Σ3 (112)[1-10] symmetric tilt grain boundary of body-centred cubic tungsten, extension normal to the interface at 0 K, in-plane cell vectors frozen, 20-site bicrystal, minimum width 2.7 Å, interfaces 13 Å apart, 450 eV kinetic energy cutoff, strain relative to the solute-free bicrystal length, tensile stress positive by PBEsol (remark: not fully relaxed) => stress along the loading direction at 24% strain 32.7 GPa
cubic scandium(III) oxide, Mg–N defect pair (Mg_Sc–N_O), minimum-energy configuration at every charge state by HSE06 (remark: the supercell may bias an open shell's anisotropy; not checked against measurements) => (+3/+2) charge transition level above the VBM at -1.5% hydrostatic volume change 1.202 eV, (+3/+2) charge transition level above the VBM at +1.5% hydrostatic volume change 1.290 eV, charge transition level ε(+3/+2) relative to the VBM at -2% biaxial strain in the (001) plane, most favorable defect orientation 1.036 eV, charge transition level ε(+3/+2) relative to the VBM at +2% biaxial strain in the (001) plane, most favorable defect orientation 1.222 eV, Fermi level above EV at which the stable charge state changes between +3 and +2, for the lowest-energy defect orientation at -1% strain under uniaxial stress along [110] 1.178 eV, Fermi level above EV at which the stable charge state changes between +3 and +2, for the lowest-energy defect orientation at +1% strain under uniaxial stress along [110] 1.260 eV
sapphire (aluminium oxide), La–Y defect pair (La_Al–Y_Al), charge -1, spin 1/2, about C1 symmetry, nucleus: Al with 6 O at 1.78 to 2.06 Å, 4.89 Å from the atom with the most spin by r2SCAN on HSE06 geometries => ²⁷Al quadrupolar coupling constant -13.2 MHz, integrated spin magnetization in the atom's Voronoi volume 0.008 electrons
antipolar orthorhombic (Pbca) Hf0.75Zr0.25O2 doped with 12.5 cat.% Ga, charge-compensated by oxygen vacancies on 3.12% of the O sites, cell and ions relaxed to zero stress, single Hf21Zr7Ga4O62 SQS cell by LDA (remark: not checked against measurements) => total energy difference with respect to the polar Pca2_1 polymorph 12.2 meV per formula unit
amorphous indium-zinc oxide (5:1 In:Zn), O atom (bonded to 4 In; 3.92 Å from the defect) at an O vacancy holding two H (charge +2; as one H on metal and a hydroxyl; the missing O was bonded to 2 In and 1 Zn; nearest metals Zn at 1.9 Å, In at 2.3 Å, In at 2.5 Å, Zn at 2.7 Å and In at 3.4 Å) by r²SCAN (remark: such values missed their lab check; a learned potential made the glass) => ¹⁷O quadrupolar coupling constant C_Q -1.84 MHz, asymmetry parameter of the nuclear quadrupole interaction 0.75
amorphous indium-gallium oxide (3:1 In:Ga), O atom (neighbours In at 2.06 Å (which has 6 O), In at 2.06 Å (5 O), In at 2.17 Å (6 O)), defect-free, melt-quenched sample 8, broadened by 1 eV, energy scale aligned to the experimental peak of ZnO by LAK with a full core hole on r2SCAN geometries (remark: such values missed their lab check; a learned potential made the glass) => O K-edge onset energy (σ = 0.25 Mb) 531.29 eV, normalized first moment of the O K-edge XAS spectrum over 528–548 eV 538.47 eV, location of the 1st of 3 maxima in the O K-edge absorption cross-section 533.4 eV, energy of the 2nd of 3 peaks in the O K-edge XANES 539.2 eV, hν at O K-edge XAS peak 3 of 3 542.0 eV
prereactive complex in the gas-phase abstraction reaction of IrCl(CO)3 with CH3 forming Ir(CO)3 and CH3Cl, total electron spin 1/2 by ωB97M-V//ωB97X-D3(BJ) (remark: not checked against measurements; strong spin-orbit coupling is left out) => enthalpy at 298 K with respect to the infinitely separated reactants -78.5 kJ mol⁻¹
the aqueous reaction C2H8O2Si2 (SMILES C[Si]1(C)O[SiH2]O1) + H2O → Si(OH)(CH3)2(OSiH2OH), undissociated molecules at 1 mol/L in pure water, no explicit solvent by LC-ωPBE-D3(BJ)/SMD//B3LYP-D4 (remark: checked against only a few measurements) => reaction free energy at 25 °C -77.0 kJ mol⁻¹
4H-silicon carbide (P6_3mc), defect pair of a vanadium substitutional on Si and a vacant C site, minimum-energy configuration at every charge state by DD-r2SCAN (remark: the spin is unsure; not checked against measurements) => donor level (0/+1) above Ev 1.67 eV, rate of change with pressure of ET − EV for the (+1/0) level -5 meV/GPa, linear pressure coefficient of E_CBM − ε(+1/0) 8 meV/GPa
gaseous Ta(NMe2)2, name: bis(dimethylamido)tantalum by binary-encounter-Bethe (BEB) theory on G0W0 levels//ωB97X-D3(BJ) (remark: not checked against measurements) => total electron impact ionisation cross-section at 50 eV 24.5 Å², total electron impact ionisation cross-section at 70 eV 25.1 Å², total electron impact ionisation cross-section at 100 eV 23.8 Å², total electron impact ionisation cross-section at 200 eV 18.4 Å², total electron impact ionisation cross-section at 500 eV 10.6 Å², total electron impact ionisation cross-section at 1000 eV 6.40 Å²
GaSb (space group F-43m) doped with 5.5×10²⁰ cm⁻³ Ge occupying 3.12% of the Sb sublattice, periodic doping, neutral charge state, lattice vectors held at pristine r2SCAN+rVV10 values, SOC off by LAK on r2SCAN geometries (remark: the same calculation in HSE06 missed its lab check) => computed change in the gap between the host-like VBM and CBM on doping -0.040 eV
vacant O site near the interface of the ZrO2/SiO2 stack on the (001) face of Si, 1.8 Å into the amorphous ZrO2 from interface 3, the second interface of SiO2 with ZrO2, at a site bonded to 3 Zr, Fermi level at the VBM of Si, against O2 molecules by HSE06 (remark: one site in one model; a lower structure may be missing; not checked against measurements) => defect formation energy in charge state +2 4.19 eV
wurtzite aluminum nitride, Si–vacancy defect pair (Si_Al–Va_N), spin magnetic moments of 1 and 0 μB in charge states -1 and -2, respectively, metastable in charge state -1 by HISS (remark: one charge is never the lowest (negative U)) => configuration coordinate displacement ΔQ for the -1/-2 transition 2.76 amu^½ Å, max. atomic displacement, -1/-2 0.38 angstrom
cubic Nb (niobium metal) (Im-3m), Nb-vacancy-assisted migration of Nb-site Ta, path: the lowest for long-range travel by RPBE (remark: an unconfirmed saddle) => migration barrier 0.59 eV
amorphous indium-gallium oxide (1:2 In:Ga), In atom (bonded to 6 O; to 5 O without the defect; 3.19 Å from the defect) at an O vacancy holding one H (charge +1; as H on metal; the missing O was bonded to 3 Ga; nearest metals Ga at 1.7 Å, Ga at 1.9 Å, Ga at 2.2 Å, In at 3.2 Å and Ga at 3.7 Å) by r²SCAN (remark: such values missed their lab check, which had only other elements; a learned potential made the glass; includes a lasting rearrangement of the glass; the sign means little, as η is near 1) => QCC C_Q for In-115 292 MHz, asymmetry parameter of the nuclear quadrupole interaction 0.96
unpassivated Au(111) surface, reaction N2H4 → NH2* + NH2* (dissociative adsorption), lateral cell area of 1.16 nm² by r2SCAN+rVV10 => TS bond length of the N–N bond that is cleaved 2.06 angstrom, lower bound on the size of the imaginary frequency along the reaction coordinate at the TS 405 1/cm
tetragonal ordered Mg0.5Zn0.5Se (P-4m2), Sc substitutional on Mg, ordered compound, μi set to the pure elements by r2SCAN+rVV10 with HSE06 band edges (remark: not checked against measurements) => midgap formation energy -0.74 eV, energetically most favorable charge state, Fermi level halfway between VBM and CBM 1 e
fluorinated monoclinic HfO2(-111) surface (18.3 F/nm²), C atom (bonded to 3 H and C; C-C 1.54 Å; one of 2 alike) of intact adsorbed AlEt3, adsorption density 0.76 nm⁻² by r2SCAN+rVV10 (remark: the surface is metastable, as it has a lower form; partly dissociated, with a bond stretched by over 18%; a bond of the surface opens) => d_C-H 1.09 angstrom, perpendicular height above the outermost heavy atom of the adsorbate-free substrate 2.4 angstrom
β-Si3N4(0001) with 6.0 × 10¹⁴ OH/cm² and 6.0 × 10¹⁴ NH/cm², etch step (*N)2(*NH)SiF + HF(g) + HF(g) → (*N)2SiF2···*NH2 + HF(g) (HF adding across the Si-N back bond (to *NH), with a second HF as the proton's relay), 1.50 nm² slab model by transition-state theory on rev-vdW-DF2//r2SCAN+rVV10 (remark: r2SCAN+rVV10 missed its lab check on barriers; a higher saddle may lie on the way; the products lie above the transition state; the surface is metastable, as it has a lower form) => log10 of the rate constant in s⁻¹ for reaction from the adsorbed state at 25 °C -1.5
fluorinated wurtzite-phase ZnO(10-10) carrying 11.9 F/nm², C atom (bonded to 3 F and C; one of 2 alike) of intact adsorbed hexafluoroacetylacetone (enol), adsorption density 0.75 nm⁻² by r2SCAN ΔSCF on r2SCAN+rVV10 geometries (remark: not checked against measurements; the surface is metastable, as it has a lower form; at best metastable, as a reacted form is lower; a bond of the surface opens) => core-level C 1s binding-energy shift relative to C bonded to 3 F and C in gaseous Hhfac, a mean over 2 such atoms 0.06 eV, initial-state part of the C 1s shift (relative to C bonded to 3 F and C in gaseous Hhfac, a mean over 2 such atoms) 1.05 eV, final-state (screening) part of the C 1s shift (relative to C bonded to 3 F and C in gaseous Hhfac, a mean over 2 such atoms) -0.99 eV
elementary step CH3CH2I* → C2H5* + I* on (CH3)3CN-covered Mo(110) with 2.9 preadsorbed (CH3)3CN per nm², lateral cell area: 1.75 nm² by r2SCAN+rVV10//rev-vdW-DF2 (remark: the same calculation in rev-vdW-DF2 missed its lab check on clean surfaces' barriers; the clean surface's cell may differ in width) => change in apparent activation energy relative to the clean surface, both measured from the gas phase 0.45 eV
Pd at the Ru(0001)/β-Si3N4(0001) coincidence interface, 1 solute per 1.58 nm², 25:3 surface unit cell match, twist angle 30°, Si3N4 strain 2.6% and 2.6% by r²SCAN (remark: not checked against measurements; an idealized interface, with no sites tried inside the Si3N4) => ΔE_seg for the most stable segregation site, bulk Ru substitutional reference (negative = attractive) -0.87 eV
initially bare amorphous InGaZnO4, then modified (O replaced by 2 Br: 0.9 per nm²), recoil ejection of ZnBr from the surface, kick along the outward normal to the group ZnBr as a whole with ligands that it shared with its neighbours, which has 2 Zn-O, 1 Zn-Br and 1 Br-Zn bonds to the surface and whose Zn lies 1.53 Å below the highest atom, 1.16 nm² cell at 0 K, one trajectory after a recoil of 12.58 eV by r2SCAN molecular dynamics (remark: a learned potential made the glass) => normal kinetic energy of ZnBr at 106.15 fs 4.36 eV, normal kinetic energy of ZnBr at 130.15 fs 3.07 eV, normal kinetic energy of ZnBr at 157.14 fs 2.18 eV, normal kinetic energy of ZnBr at 187.14 fs 1.88 eV
unmodified TiN (100) surface, ordered monolayer of the phosphonic acid C18H39O3P (R-PO(OH)2 → RPO3H* + ½ H2, R = octadecyl), 3.2 × 10¹⁴ molecules/cm², 2 per cell by rev-vdW-DF2 (remark: this kind of calculation missed its lab check) => molecular layer thickness, taken as the vertical distance from the uncoated surface's top atom to the layer's top atom, H not counted 16.3 angstrom
COOH adsorbed on the Ir(111) surface precovered with 7.8 × 10^14 CO/cm², lateral cell area: 1.03 nm² by rev-vdW-DF2 (remark: this method missed its lab check on clean surfaces; the layer rearranges into a higher form than its reference, and a lower one may exist) => formation energy relative to H2O(g), CH4(g) and H2(g) 1.53 eV, change in E_ads with respect to the pristine surface (positive = less strongly bound) 0.50 eV
rock-salt magnesia, Ga–H defect pair (Ga_Mg–H_i), charge -2, C3v symmetry, local vibrational mode: the highest of 2 by r²SCAN => H→D isotope shift of the defect's harmonic vibrational frequency -499.8 1/cm, ν(H)/ν(D) (harmonic, H → D at the defect) 1.396
single Ni interstitial in amorphous SiO2 containing one OH group for every six Si atoms, q = 0, mean over supercells by r2SCAN+rVV10 on r2SCAN geometries (remark: not checked against measurements; the glass is a bond-switching model; a lower path may be missing) => migration energy barrier to a distance of 10 Å, referenced to the lowest site 2.08 eV
bare C54-TiSi2(001), N atom (in C2H6N; bonded to 2 C, and to Ti of the surface) of reacted ZrCp(NMe2)3 (split into C9H17N2Zr (on Si and Ti) and C2H6N (on Ti)), coverage 0.64 per nm² by PBEsol ΔSCF on r2SCAN+rVV10 geometries (remark: its lab check passed, but had no case like this; the thin slab distorts; the surface is metastable, as it has a lower form; other products may be lower) => BE(N 1s) relative to the Fermi edge with single-line experimental calibration 398.02 eV
isolated W adatom on Ta(110) whose top layer contains Mo at a fraction of 1/4 by r2SCAN+rVV10 (remark: the added element's arrangement is assumed) => nearest-neighbour distance to Ta at the saddle point for the most facile hop 2.42 angstrom, zTS − z_top(clean) for the lowest-barrier hop 1.81 angstrom, atoms-in-molecules (AIM) charge at the saddle point of the minimum-barrier hop -0.51 e, absolute Hirshfeld spin moment of the adatom at the saddle point of the easiest hop 0.60 μ_B
3R-like WGe2N4 homobilayer with the stacking sequence AbBcBbA BcCaCcB, stacking order: bottom → top, anions: uppercase by r2SCAN+rVV10 (remark: not checked against measurements) => dipole potential step (upper vacuum relative to lower vacuum) 120.5 mV, site-averaged interlayer electrostatic potential difference φ_upper − φ_lower 118.6 mV, interlayer electron transfer (bottom to top) -2.18 ×10¹² cm⁻²
Mn substituting for Sc at the coincidence interface of Al3Sc(111) with two sheets of graphene, one solute atom per 0.87 nm², matched at 3:16 surface cells, rotated by 30°, graphene strained by 1.8% and 1.8% by RPBE+D4 (remark: the same calculation in r2SCAN missed its lab check; an idealized interface, with no sites tried inside the graphene) => Rice-Wang change in work of separation per solute atom, solute on the Al3Sc fracture surface (negative if embrittling) 0.01 eV
Ge(100)-(2×1) surface with one OH and one H per dimer (all OH on the same side of the dimer row), etch step (*Ge)2(*GeH)Ge(OH) + HF(g) → (*Ge)2GeF(OH) + *GeH2 (HF breaking the Ge-Ge dimer bond), at the Ge whose 2.51 Å bond ruptures, initially bound to O at 1.80 Å and to Ge at 2.44, 2.45 and 2.51 Å, lateral cell area 1.28 nm² by transition-state theory on HSE06-D3(BJ)//r2SCAN+rVV10 (remark: r2SCAN+rVV10 missed its lab check on barriers) => log10 of the forward rate per vacant site (s⁻¹) from the gas at a reactant partial pressure of 1 Torr and 250 °C -7.0, log10 of the forward rate per vacant site (s⁻¹) from the gas at a reactant partial pressure of 1 Torr and 600 °C -2.8, log10 of the rate constant in s⁻¹ for reaction from the adsorbed state at 25 °C -16.3, log10 of the rate constant in s⁻¹ for reaction from the adsorbed state at 250 °C -3.5, log10 of the rate constant in s⁻¹ for reaction from the adsorbed state at 600 °C 3.4